Calculated properties

PBE0-D3(BJ)//ωB97X-D3(BJ) predicts that the gas-phase protolysis SiH3N(CH3)2 + CH3C(O)OH → SiH2(N(CH3)2)(OC(CH3)(O)) + H2 (remark: the same calculation in ωB97M-V missed its lab check on activation energies) has an activation enthalpy at 298 K (from separated reactants, singlet path) of 60.7 kJ/mol.

PW6B95-D3(BJ)//ωB97X-D3(BJ) predicts that the gas-phase protolysis Co(EtCp)2 + HCOOH → Co(EtCp)(HCOO) + EtCpH (EtCpH: 1-ethylcyclopentadiene) (remark: the same calculation in ωB97M-V missed its lab check on activation energies) has an activation enthalpy at 298 K (from separated reactants, quartet path) of 59.1 kJ/mol.

PBE0-D3(BJ)//ωB97X-D3(BJ) gives the formation of Cu(SiH₃)₂(acac) from Cu(acac) and Si₂H₆ via gas-phase oxidative addition (acac: acetylacetonate) (remark: the same calculation in ωB97M-V missed its lab check on activation energies) an activation enthalpy at 298 K (from separated reactants, singlet path) of -86.7 kJ/mol.

CCSD(T)//ωB97X-D3(BJ) gives the gas-phase protolysis SnCl4 + HBr → SnBrCl3 + HCl (remark: the same calculation in ωB97M-V missed its lab check on activation energies; its basis overbinds saddles with such heavy atoms, so the barrier is probably too low) an activation enthalpy at 298 K (from separated reactants, singlet path) of 73.7 kJ/mol.

ωB97M-V//ωB97X-D3(BJ) gives the gas-phase protolysis Ir(acac)(CO)2 + (CH3)2NNH2 → Ir(CH3N(CH3)NH)(CO)2 + Hacac (Hacac: acetylacetone (enol), acac: acetylacetonate) (remark: this method missed its lab check on activation energies; the saddle lies below the separated products) an activation enthalpy at 298 K (from separated reactants, singlet path) of 55.8 kJ/mol.

PW6B95-D3(BJ)//ωB97X-D3(BJ) gives the vapor-phase ligand metathesis of ScBr₃ with SiCl(CH₃)₃ giving ScBr₂Cl and SiBr(CH₃)₃ (remark: not checked against measurements; the saddle lies below the separated products) an activation enthalpy at 298 K (from separated reactants, singlet path) of -10.0 kJ/mol.

CCSD(T)//ωB97X-D3(BJ) gives the gas-phase protolysis Ti(CH3)Cl3 + CH3CH(CH3)OH → Ti(CH3CH(CH3)O)(CH3)Cl2 + HCl (remark: the same calculation in ωB97M-V missed its lab check on activation energies; its basis overbinds saddles with such heavy atoms, so the barrier is probably too low) an activation enthalpy at 298 K (from separated reactants, singlet path) of 8.9 kJ/mol.

CCSD(T)//ωB97X-D3(BJ) predicts that the gas-phase oxidative addition RhCl3 + CH3CH2I → Rh(C2H5)Cl3I (remark: the same calculation in ωB97M-V missed its lab check on activation energies; a ground state's spin is unsure; backside and radical paths weren't searched; its basis overbinds saddles with such heavy atoms, so the barrier is probably too low) has an activation enthalpy at 298 K (from separated reactants, singlet path) of 1.0 kJ/mol.

CCSD(T)//ωB97X-D3(BJ) predicts that the formation of Pt(CH₂)(CH₃)(CO)₂ and HCl from Pt(CH₃)₂(CO)₂ and a free Cl atom via gas-phase abstraction (remark: the same calculation in ωB97M-V missed its lab check on activation energies; the saddle lies below the separated products; its basis overbinds saddles with such heavy atoms, so the barrier is probably too low) has an activation enthalpy at 298 K (from separated reactants, doublet path) of -24.8 kJ/mol.

PW6B95-D3(BJ)//ωB97X-D3(BJ) gives the gas-phase reaction of (η5-C5H5)Ni(NO) with HCl to form NiCl(NO) and C5H6 (remark: the same calculation in ωB97M-V missed its lab check on activation energies; spin-contaminated; part of the path wasn't followed, so the barrier may be higher; a lower saddle may exist) an activation enthalpy at 298 K (from separated reactants, singlet path) of 74.8 kJ/mol.

PW6B95-D3(BJ)//ωB97X-D3(BJ) predicts that the gas-phase ligand exchange InCl3 + Si(CH3)3(N(CH3)2) → In(N(CH3)2)Cl2 + SiCl(CH3)3 (remark: not checked against measurements; the saddle lies below the separated products) has an activation enthalpy at 298 K (from separated reactants, singlet path) of 24.5 kJ/mol.

PBE0-D3(BJ)//ωB97X-D3(BJ) predicts that the gas-phase reaction Ga(CH₃O)(CH₃)₂ + CH₃OH → Ga(CH₃O)₂(CH₃) + CH₄ (remark: the same calculation in ωB97M-V missed its lab check on activation energies) has an activation enthalpy at 298 K (from separated reactants, singlet path) of 42.0 kJ/mol.

r2SCAN-D4//ωB97X-D3(BJ) predicts that the vapor-phase ligand metathesis of TiH₂F₂ with SiH₄ giving TiH₃F and SiH₃F (remark: not checked against measurements; the saddle lies below the separated products) has an activation enthalpy at 298 K (from separated reactants, singlet path) of 84.2 kJ/mol.

PBE0-D3(BJ)//ωB97X-D3(BJ) gives the gas-phase reaction SiBr₄ + CH₃CH₂OH → SiBr₃OCH₂CH₃ + HBr (remark: the same calculation in ωB97M-V missed its lab check on activation energies; part of the path wasn't followed, so the barrier may be higher) an activation enthalpy at 298 K (from separated reactants, singlet path) of 46.7 kJ/mol.

r2SCAN-D4//ωB97X-D3(BJ) gives the gas-phase reaction WO₂Cl₂ + CH₃SH → WO₂(CH₃S)Cl + HCl (remark: the same calculation in ωB97M-V missed its lab check on activation energies) an activation enthalpy at 298 K (from separated reactants, singlet path) of 38.0 kJ/mol.

PBE0-D3(BJ)//ωB97X-D3(BJ) predicts that the gas-phase reaction Ru(cyclo[CHCHCHCHN])(EtCp) + SiF(OSiH3)3 → Ru(cyclo[CHCHCHCHN])F + Si(OSiH3)3(cyclo[C(CH2CH3)CHCHCHCH]) (second reactant: a molecular model of a fluoride; surface modeled: silica) (remark: not checked against measurements; the saddle lies below the separated products) has an activation enthalpy at 298 K (from separated reactants, singlet path) of 275.8 kJ/mol.

r2SCAN-D4//ωB97X-D3(BJ) (ωB97X-V for some structures) predicts that the vapor-phase ligand metathesis of WH₂(O)Cl₂ with SiH₄ giving WH₃(O)Cl and SiH₃Cl (remark: not checked against measurements) has an activation enthalpy at 298 K (from separated reactants, singlet path) of 71.8 kJ/mol.

PBE0-D3(BJ)//ωB97X-D3(BJ) gives the gas-phase protolysis Ta((CH3)3CN)(N(CH3)2)3 + N2H4 → Ta((CH3)3CN)(N(CH3)2)2(NH2NH) + HN(CH3)2 (remark: the same calculation in ωB97M-V missed its lab check on activation energies) an activation enthalpy at 298 K (from separated reactants, singlet path) of 2.0 kJ/mol.

PBE0-D3(BJ)//ωB97X-D3(BJ) predicts that the gas-phase reaction Rh(Me-amd)(CO)₂ + N₂H₄ → Rh(Me-amd)(NH₂)₂(CO)₂ (Me-amd: N,N'-dimethylacetamidinate) (remark: the same calculation in ωB97M-V missed its lab check on activation energies; spin-contaminated) has an activation enthalpy at 298 K (from separated reactants, singlet path) of 197.3 kJ/mol.

ωB97M-V//ωB97X-D3(BJ) predicts that the gas-phase protolysis Ti(CH3O)2Br2 + CH3OH → Ti(CH3O)3Br + HBr (remark: this method missed its lab check on activation energies; the saddle lies below the separated products) has an activation enthalpy at 298 K (from separated reactants, singlet path) of 0.8 kJ/mol.

ωB97M-V//ωB97X-D3(BJ) predicts that the gas-phase reaction Ru(dmpd)2 + SiH(NH2)3 → RuH(dmpd) + Si(NH2)3(CH(C(CH2)(CH3))2) (second reactant: a molecular model of a hydride on nitride; surface modeled: silicon nitride; dmpd: 2,4-dimethylpentadienyl) (remark: not checked against measurements; the saddle lies below the separated products; another of the model's groups binds in the highest saddle, which may lie too low) has an activation enthalpy at 298 K (from separated reactants, singlet path) of 152.2 kJ/mol.

r2SCAN-D4//ωB97X-D3(BJ) predicts that the protonolysis channel of the gas-phase PtCl₂(CO)₂ + (CH₃)₂NNH₂ reaction leading to Pt(CH₃N(CH₃)NH)Cl(CO)₂ + HCl (remark: the same calculation in ωB97M-V missed its lab check on activation energies) has an activation enthalpy at 298 K (from separated reactants, singlet path) of 109.1 kJ/mol.

r2SCAN-D4//ωB97X-D3(BJ) gives the gas-phase addition MoO2Cl2 + SiCl(CH3)3 → MoO(Si(CH3)3(O))Cl3 (remark: not checked against measurements) an activation enthalpy at 298 K (from separated reactants, singlet path) of 79.2 kJ/mol.

ωB97M-V//ωB97X-D3(BJ) (ωB97X-V for some structures) predicts that the gas-phase oxidative addition Ru(PhEt) + HF → RuH(PhEt)F (PhEt: ethylbenzene) (remark: this method missed its lab check on activation energies) has an activation enthalpy at 298 K (from separated reactants, triplet path) of 31.6 kJ/mol.